Calculated properties

PBEsol run on Cr3Cu2 [I4/mmm], at 4 GPa (remark: doubtful) finished: lowest ω_opt(Γ) (< 0 if imaginary) = 161.2 cm^-1